r2SCAN run on Aurivillius-phase SrBi2Ta2O9 (Cmc21), Ca_Bi defect finished: r_min(Ca–O), charge state q = +1 = 2.27 Å, Ca displacement from the ideal lattice site, charge state +1 = 0.48 Å, r_min(Ca–O), charge state q = -1 = 2.32 Å, Ca displacement from the ideal lattice site, charge state -1 = 0.01 Å